Li2Mn2O3 (R-3m); r2SCAN+U; formation energy: -1.99 eV atom⁻¹
Ca2TmCu6Ge6 (Fmmm), (101) slab; r2SCAN; work function: 4.32 eV
Ag2HgSiTe2S2 (C2), (101) surface; r2SCAN+rVV10; E_surf: 0.40 J/m2
Al2SnO4 (Ama2); HSE06; volume per atom: 14.1 Å3/atom
MgSnO3 (R3c); r2SCAN; calculated density: 5.70 g/cm³; energy relative to the most stable decomposition products: 6 meV per atom; cohesive energy: 5.01 eV atom⁻¹
Sc2MgN (R-3m), non-spin-polarized; r2SCAN; volume per atom: 17.7 Å3/atom
PrSnGe (Cmcm); r2SCAN+rVV10; compression modulus: 69 GPa
BiNbO4 (I41/a); r2SCAN+rVV10; calculated density: 7.66 g/cm³; cohesive energy: 5.79 eV atom⁻¹ [measured: BiNbO4 (phase not stated): density 7.297 g/cm³ (from XRD lattice parameters)]